Calculated properties

Crystal, Space group, Method, Remark, Magnetic moment per atom [μB/atom]
TlPbI3, Cmcm, r2SCAN, -, 0.0
B2 ZrZn, -, PBE, -, 0.0
PbBiO2Cl, I4mm, HSE06+D3, -, 0.0
CeRhAs, Pnma, PBE, -, 0.0
CaCr2Te4, Fd-3m, r2SCAN, -, 0.9
Li4NCl, R-3m, r2SCAN+rVV10, -, 0.0
KCo2F7, C2/m, r2SCAN+U, -, 0.0
Mo3O6(PO4)2, C2, r2SCAN+U, -, 0.0
ZrO2, I4/mmm, r2SCAN, -, 0.0
RbC4PO3, P1, r2SCAN+rVV10, -, 0.0
CsCl-type TiOs, -, PBE, -, 0.0
Zr5Nb, P-62m, r2SCAN, -, 0.0
Mo3O7, I-4m2, PBEsol, -, 0.0
MnO(OH), Pnma, r2SCAN+U, -, 0.0
Mn3O5(OH), Cm, r2SCAN+U+rVV10, -, 0.4
Li2TiN2, Pmma, HSE06, -, 0.0
Zn2Ni3GaO8, C2/m, r2SCAN, -, 0.2
Cs2SBr6, Fm-3m, r2SCAN+rVV10, -, 0.0
ErPtZn, Pnma, r2SCAN, 4f moments left out, 0.0
NH4Cl phase III, -, PBE, -, 0.0
BaGeF4, C2/m, r2SCAN+rVV10, -, 0.0
Lu2Ni3Zn14, R-3m, r2SCAN, -, 0.0
LiHB2O4, P21, r2SCAN, -, 0.0
kesterite Cu2ZnGeS4, I-4, r2SCAN+rVV10, -, 0.0
ScTi4S4, Cm, r2SCAN, the magnetic order is undecided, 0.1
LiIrGe, P4/nmm, r2SCAN, -, 0.0
CsAlVF6, F-43m, r2SCAN, -, 0.3
CaAl2Se4, I-4, r2SCAN+rVV10, -, 0.0
Ba2InTaO6, R-3m, r2SCAN, -, 0.0
α-FePO4, P3121, PBE, -, 0.0
SrCoCuP2, P4/nmm, r2SCAN, -, 0.1
LiLaSnTe, P4/nmm, PBE, -, 0.0